| Formula | Method | Activation energy for migration [eV] |
|---|---|---|
| B migration along Si²⁺-O-Si⁴⁺ at the Si(001)/SiO2 interface in charge state +1 (model B, across site 22, Si-O-Si angle 151°) | r2SCAN (VASP, on a learned potential's structure) | 1.80 |
| sulfur diffusing across site 13 along the 136° Si³⁺-O-Si⁴⁺ bridge at the SiO2/Si(110) interface (model C) | HSE06 (VASP, on relaxed structures, arrangements: 3, test path: True) | 1.41 |
| O diffusion along the Si⁰–Si¹⁺–O pathway at the Si(111)/SiO2 interface (model E, entry 21, Si–Si bond length 2.38 Å, Si–O–Si bond angle 127°) under -1.5% strain | PET-MAD (a learned potential) | 5.27 |
| O jump around site 58 (∠Si–O–Si = 127° and 158°) along O–V–CH2 (V substituting for Si⁴⁺ and CH2 for O) in amorphous SiO2 with one oxygen vacancy | HSE06 | 0.44 |
| atom of carbon moving along the Si(III)-O-Si(IV) bridge (no. 1, bridging angle 125°) at the model A interface of silicon (110) and SiO2 under an applied strain of -0.1% | r2SCAN (VASP, relaxed, arrangements: 3, test path: True) | 1.80 |
| selenium hopping along O-Si⁴⁺-O at the -0.1%-strained Si(001)/SiO2 interface (model A, around site 21, Si-O-Si bond angles of 144° and 139°) | r2SCAN (VASP, relaxed, spin orbit: False, test path: True) | 0.88 |
| Ge hop along O–C_Si–O at Si(110)/SiO2 (model A, site 12, C at the Si⁴⁺ position, θ(Si–O–Si) = 131°, 129°) at strain ε = +4.0% | r2SCAN (VASP, relaxed, force limit: 0.015, mesh: 1, spin orbit: False) | 2.26 |
| As hopping along Si¹⁺-Si²⁺-O at a thick rough Si(001)/SiO2 interface, model A (entry 16: Si-Si 2.37 Å, Si-O-Si 136°) | r2SCAN (VASP, relaxed, force limit: 0.02, mesh: 3, spin orbit: False) | 1.83 |
| C hopping along NH(for O)-Si⁴⁺-NH(for O) at a Si(001)/SiO2 interface, model B (around 4: Si-O-Si 125° and 131°) at -3.0% strain | HSE06 | 2.20 |
| Ge hopping along Si⁰-Ge(for Si³⁺)-O at a Si(001)/SiO2 interface, model A (entry 1: Si-Si 2.39 Å, Si-O-Si 118°) | HSE06 (CP2K, on relaxed structures) | 0.9 |
| F hopping along Si²⁺-O-Si³⁺ at a Si(110)/SiO2 interface, model C (across 11: Si-O-Si 135°) with charge -1 | HSE06 (CP2K, on a learned potential's structure) | 0 |
| Sb hopping along Si²⁺-O-Si⁴⁺ at a Si(111)/SiO2 interface, model A (across 5: Si-O-Si 130°) at +0.4% strain | HSE06 | 0.61 |